First-principles data

Compound; Space group; Functional; Result; experiment
MgMn5FeO12; P1; r2SCAN+U+rVV10; bulk modulus K 89 GPa; -
tetragonal RuRh5; No. 123; r²SCAN; "⟨V_Bader⟩(Ru) 13.3 Å3; ⟨V_Bader⟩(Rh) 13.8 Å3"; -
Sr2(Se2O5)(SeO3); P-1; r²SCAN; bulk modulus K 31 GPa; -
R-Nb2O5; C2/m; r²SCAN; bulk modulus K 159 GPa; -
tetragonal Mg5Cu3; No. 123; r²SCAN; "CIE 1976 lightness 92; CIELAB a* 1; colour coordinate b* -1; C* value in CIELAB color space 1"; -
monoclinic Na2CuV2O4F6·2H2O; No. 14; r2SCAN+U; "number of 3d electrons per copper atom in filled states 9.1; mean energy of the filled copper 3d states measured from the valence band edge -2.86 eV; number of 3d electrons per vanadium atom in filled states 2.8; mean energy of the filled vanadium 3d states measured from the valence band edge -3.37 eV; number of 2p electrons per oxygen atom in filled states 4.8; mean energy of the filled oxygen 2p states measured from the valence band edge -2.75 eV"; -
rosiaite-type CaSb2O6; -; r²SCAN; "⟨V_Bader⟩(Ca) 12.5 Å3; ⟨V_Bader⟩(Sb) 9.0 Å3; ⟨V_Bader⟩(O) 15.0 Å3"; -
tetragonal CaMnCoSi2; No. 119; r²SCAN; "N_3d(EF) of Ca in states/(eV·Ca atom) 0.17; N_3d(EF) of Mn in states/(eV·Mn atom) 0.36; N_3d(EF) of Co in states/(eV·Co atom) 0.56; N_3p(EF) of Si in states/(eV·Si atom) 0.16"; -
orthorhombic Sc2CoP; No. 38; r²SCAN; largest sphere-integrated spin magnetisation 1.21 Bohr magnetons; -
orthorhombic Ba2Ga3Ge; No. 25; r²SCAN; "NN Ga–Ga separation 2.49 Å; minimum gallium–germanium bond distance d_min 2.54 Å; minimum barium–gallium bond distance d_min 3.57 Å; minimum barium–germanium bond distance d_min 3.58 Å"; -
monoclinic Ag6Si2O7; No. 4; r²SCAN; "energy above the ground-state hull 20 meV per atom; cohesive energy per atom 4.38 eV per atom; ρ 6.53 g cm⁻³"; Ag6Si2O7 (monoclinic, P2/c): density = 6.58 g/cm³ (single crystal)
tetragonal La3AgAu2; No. 123; r²SCAN; "ε2 at 3 eV excluding the intraband (Drude) term 4.8; ε2 at 5 eV excluding the intraband (Drude) term 9.1"; -
tetragonal VPd2Au; No. 123; r²SCAN; magnitude of the spin contribution to the vanadium magnetic moment in the presence of SOC 1.63 Bohr magnetons; -
LaCoZnGa2; P4/mmm; r²SCAN; "CIE 1976 lightness 75; CIELAB a* 2; colour coordinate b* -1; C* value in CIELAB color space 2"; -
monoclinic Ba8Pt2AuIn; No. 10; r²SCAN; volume per atom 49 Å³ per atom; -
orthorhombic La2(CN2)NCl; No. 65; HSE; theoretical energy gap 2.7 eV; -